{"compound": "Si", "space_group": "Fd-3m", "system": "interstitial As at the 30° Shockley partial, Burgers vector 1/6⟨112⟩, line along ⟨110⟩, glide plane (111), core structure: glide set, with its core atoms paired along the line, one defect per 15.4 Å of line", "method": "r2SCAN", "nearest-neighbor distance of As at the dislocation core, charge state 0 [Å]": 2.29, "Loewdin partial charge of the arsenic atom at the dislocation core, for overall defect charge 0 [e]": -0.06, "Hirshfeld μ(As), core site, charge state 0 [Bohr magnetons]": 0.45, "lowest-energy site to core center distance (q = 0) [Å]": 1.8, "excess Voronoi cell volume in the defect-free core at its preferred segregation site (charge state 0) [%]": 4.7}